[DFT-r2SCAN] Ba2CaSiO5 (P-42m): formation energy from the elements = -3.05 eV atom⁻¹